Simulation summary

Within DFT-r2SCAN, Li replacing Ga adjacent to Li replacing Ga in alpha-GaN (remark: Li_Ga–Li_Ga(-4) may not be converged) is found to have a lowest energy found relative to the nearest-neighbour configuration for defects 4.5 Å apart in charge state -4 of -0.78 eV.
a Tb3GaO6(110) slab [Cmc21] (O-terminated, with Tb beneath, from the bulk band edges) was studied in DFT-r2SCAN (remark: 4f levels left out), where its EA equals 1.2 eV.
a ThCr2Si2-type PuCo2Si2(103) slab (Co-terminated, with Si beneath) was studied in DFT-r2SCAN, where its Δz of surface Co (positive away from the slab center) equals -0.24 angstrom.
Within DFT-r2SCAN, a CaMg4Sn2(100) slab [P42/mnm] (Ca-terminated, with Mg beneath and, on the other side, Mg-terminated, with Mg and Sn beneath) is found to have a surface energy γ̄ (mean of top and bottom surfaces) of 0.81 J/m2 and a directionally averaged mean tensile surface stress f of 0.0 N/m.
The interchange of one Sn atom and one Ti atom in TiSnO4 [Cmmm] (charge: 0) was studied in DFT-r2SCAN, where its site-exchange energy for two neighboring atoms equals 0.25 eV.
The (110) surface of IrO2 [P42/mnm] (ending in O over Ir2O2) was studied in DFT-r2SCAN, where its WF equals 6.0 eV.
Sr as a dilute alloying solute in Ba2Ir3O9 [I23] was studied in DFT-r2SCAN (remark: it replaces Ba; with a chemical potential of -5.24 eV for the replaced atom), where its dissolution energy from the elemental solute equals -5.10 eV.
Ca2LaCu2Ge2 [R-3m] was studied in r2SCAN+rVV10, where its theoretical Eg (monolayer) equals 0.00 eV.
F replacing O adjacent to the H interstitial in ordered Hf0.5Zr0.5O2 [Pc] (ordered arrangement of the alloy atoms) was studied in DFT-HSE06, where its E_bind (F_O^{1+} + H_i^{1+} -> (F_O–H_i)^{2+}, positive = bound) equals -0.09 eV, its E_bind (F_O^{1+} + H_i^{1-} -> (F_O–H_i)^{0}, positive = bound) equals 0.31 eV and its E_bind (F_O^{1-} + H_i^{1-} -> (F_O–H_i)^{2-}, positive = bound) equals 0.77 eV.
a Cd2Si2As3P(101) slab [C2] (As-terminated, with Cd2Si2AsP beneath, from the bulk band edges) was studied in DFT-r2SCAN, where its EA equals 4.0 eV.
Within r2SCAN+rVV10 with HSE06 band edges, interstitial Te in BiInTe2 [R3m] (remark: further charges may be stable; The perfect crystal gains by a distortion that a defect or a carrier set off in another calculation, so it is probably unstable at 0 K, and these numbers are for the undistorted form) is found to have a charge-state transition level (2-/0) referenced to the VBM of 0.01 eV and a charge-state transition level (2-/0) under the CBM of 0.14 eV.
Zr replacing Si in 4H-SiC (Wyck. 2a, frac. coords. 0 0 0, most defect-favoring growth limit) was studied in r2SCAN with HSE06 band edges, where its formation energy with the Fermi level at midgap equals 3.26 eV.